Computed values

r²SCAN with HSE06 band edges run on CaGa2P2 (P63/mmc), Ge on P's site, in the growth that favours it most finished: formation energy E_f of the defect with charge 0 for a Fermi level at the top of the valence band = 0.23 eV, formation energy E_f of the defect with charge -1 for a Fermi level at the top of the valence band = 0.24 eV
r²SCAN+rVV10 with HSE06 band edges run on TlI-type SnS, F dopant on a S site (remark: By its imaginary polar vibration the perfect crystal would distort at 0 K, and these numbers are for the undistorted form) finished: (1+/0) thermodynamic transition level above the valence band edge = 0.56 eV, donor ionization energy (1+/0) = 0.00 eV